Calculated properties

Compound; Symmetry; Method; Remark; Energy of formation [eV/atom]
AuIrSe2; R-3m; rSCAN; doubtful: it includes the strain energy of another functional's geometry; -0.27
W2CoPt; Pmm2; vdW-DF-cx; doubtful: it includes the strain energy of another functional's geometry; -0.09
SrPbSn2O6; Imm2; SevenNet-0+D3(BJ) (machine-learned potential); -; -1.97
ZnPtSn; F-43m; r2SCAN+SOC; -; -0.47
ordered In0.5Ga0.5Se; P-1; SevenNet-0 (machine-learned potential); -; -0.50
CuAg3In2; P2/m; SevenNet-l3i5 (machine-learned potential); -; 0.01
Li3YSb2; P-3m1; WC; -; -0.86
Ge4Se2STe; Cmmm; HSE06; -; -0.09
SrMo2Si2C; P4/mmm; MACE-MPA-0 (machine-learned potential); -; -0.29
LaHf2Cu3In6; C2/m; HSE06; -; -0.18
Pb4CdTe2Se3; Cm; PBEsol; -; -0.43
H4FeO2Br2; C2/m; PBEsol; -; -0.90